compound; symmetry; case; method; length of the shortest B–Si bond at the defect center in a supercell of 64 lattice sites with single-k-point sampling [Å]
diamond cubic Si; Fd-3m; B on Si's site next to Pt on Si's site, charge -1, Cs symmetry; PBEsol at r²SCAN's lattice; 1.998